DFT (LDA) predicts that Ta2O5 (Cmmm) (started as P2/m) (remark: without LO-TO splitting) has a highest zone-center phonon of 875 cm⁻¹.